| Formula | Case | Theory | Remark | Result |
|---|---|---|---|---|
| Rh(100) slab with a C2H4 adsorbate layer | in-plane cell area 1.16 nm² | RPBE//rev-vdW-DF2 | - | average chemisorption or physisorption energy per adsorbate at 0.9 per nm², negative if bound -0.66 eV; average chemisorption or physisorption energy per adsorbate at 1.7 per nm², negative if bound -0.63 eV; average chemisorption or physisorption energy per adsorbate at 2.6 per nm², negative if bound -0.61 eV; average chemisorption or physisorption energy per adsorbate at 3.4 per nm², negative if bound -0.59 eV; average chemisorption or physisorption energy per adsorbate at 4.3 per nm², negative if bound -0.53 eV; average chemisorption or physisorption energy per adsorbate at 5.2 per nm², negative if bound -0.39 eV |
| adlayer of AlF on the Al-terminated (10-11) surface of Ni2Al3 | in-plane cell area 1.21 nm² | optB88-vdW//rev-vdW-DF2 | not checked against measurements | average chemisorption or physisorption energy per adsorbate at 0.8 per nm², negative if bound -2.00 eV; average chemisorption or physisorption energy per adsorbate at 8.3 per nm², negative if bound -1.97 eV; average chemisorption or physisorption energy per adsorbate at 10.8 per nm², negative if bound -1.89 eV; average chemisorption or physisorption energy per adsorbate at 11.6 per nm², negative if bound -1.85 eV; average chemisorption or physisorption energy per adsorbate at 12.4 per nm², negative if bound -1.77 eV |
| η2-CuAl(001) (Al/Cu-terminated, axes b < c < a) with a CO adlayer | in-plane cell area 1.23 nm² | rev-vdW-DF2 | not checked against measurements | average chemisorption or physisorption energy per adsorbate at 0.8 per nm², negative if bound -0.77 eV; average chemisorption or physisorption energy per adsorbate at 4.1 per nm², negative if bound -0.72 eV; average chemisorption or physisorption energy per adsorbate at 5.7 per nm², negative if bound -0.70 eV; average chemisorption or physisorption energy per adsorbate at 8.1 per nm², negative if bound -0.70 eV; average chemisorption or physisorption energy per adsorbate at 9.7 per nm², negative if bound -0.70 eV; average chemisorption or physisorption energy per adsorbate at 12.2 per nm², negative if bound -0.61 eV |
| an adlayer of CO on Al-terminated NiAl(100) | 1.0 nm² cell | r2SCAN+rVV10//rev-vdW-DF2 | not checked against measurements; at best metastable in rev-vdW-DF2; a forced packing, past saturation | average chemisorption or physisorption energy per adsorbate at 14.1 per nm², negative if bound -0.72 eV; average chemisorption or physisorption energy per adsorbate at 16.1 per nm², negative if bound -0.43 eV |